DFT results

A surface Al atom (bonded to 3 N, and to Br of the adsorbate; 1.7 Å below the adsorbate-free surface's top heavy atom) beside reacted HBr (split into Br (on Al) and H (on F)) on AlN(0001) with 0.75 F per top-layer Al atom (surface concentration Γ = 1.00 nm⁻²) was studied in r2SCAN ΔSCF on r2SCAN+rVV10 geometries (remark: its lab check passed, but had no case like this; the slab has an unscreened polarization field; other products may be lower), where its final-state (screening) contribution to the Al 2p3/2 binding energy shift from the substrate line equals 0.06 eV.